1. Pb3Hg5S6Se2 (P3m1): SG4 heat of formation -0.17 eV/atom
2. MoNi2Cu (P4/mmm): MS-B86bl heat of formation 0.01 eV/atom